Simulation summary

w-Al0.67Sc0.33N(0001) capacitor (Pt(111) electrodes, shorted, V = 0), 8 cation planes thick, ordered alloy with zigzag chains of the rarer cation, fcc Pt strained to fit the film, abrupt single-domain model, polarized from bottom to top, with one added H atom in the top electrode, one per 55 Å², neutral cell by r2SCAN+rVV10 (remark: not checked against measurements) => relaxed nearest-neighbor H–Pt distance for the added H 1.69 Å